rhombohedral MgCd4Se5 (space group No. 160) was studied in r2SCAN+rVV10, where its mean on site force constant (Mg) equals 93 N/m, its mean on site force constant (Cd) equals 92 N/m and its mean on site force constant (Se) equals 116 N/m.
Within r²SCAN, tetragonal Li2O (space group No. 136) is found to have a mean on site force constant (Li) of 96 N/m and a mean on site force constant (O) of 158 N/m.
Within r²SCAN, tetragonal NbCuGa2 (space group No. 123) is found to have a mean on site force constant (Nb) of 221 N/m, a mean on site force constant (Cu) of 72 N/m and a mean on site force constant (Ga) of 128 N/m.
Within r2SCAN+rVV10, orthorhombic CsGdZnTe3 (space group No. 63) is found to have a mean on site force constant (Cs) of 26 N/m, a mean on site force constant (Gd) of 99 N/m, a mean on site force constant (Zn) of 71 N/m and a mean on site force constant (Te) of 84 N/m.